Computed values

Compound & Space group & Case & Method & Result & observed \\
\hline
AgGaS$_{2}$ & No. 194 & - & HSE06 & calculated direct band gap 0.95 eV & AgGaS2 (chalcopyrite, I-42d): band gap = 2.6 eV (direct, approximate) \\
Si$_{2}$Te$_{3}$ & No. 1 & - & rev-vdW-DF2 & formation energy from the elements -0.02 eV/atom & Si2Te3 (P-31c): formation enthalpy = -0.161 eV/atom (298 K) \\
SrZrNSF & No. 129 & - & HSE06 & calculated band gap 2.46 eV & - \\
BiV$_{3}$O$_{6}$ & No. 12 & - & r2SCAN+U+rVV10 & largest local moment 1.49 Bohr magnetons; μ_0M_s 0.00 T; min(E$_{non}$-FM) − E$_{FM}$ -36 meV per magnetic atom & - \\
HfAl$_{4}$ & No. 63 & spin polarisation off & r²SCAN & formation energy from the elements -0.31 eV/atom & - \\
YZrO$_{2}$N & No. 33 & - & r²SCAN & bulk modulus B$_{0}$ 188 GPa & - \\
Co$_{2}$B & No. 62 & - & r²SCAN & net spin moment 0.72 Bohr magnetons per atom & Co2B (I4/mcm): saturation moment per atom = 0.507 μB (printed per 3d atom) \\
LaTa$_{5}$N$_{4}$ & No. 12 & - & r²SCAN & average volume per atom 13.8 Å3/atom & - \\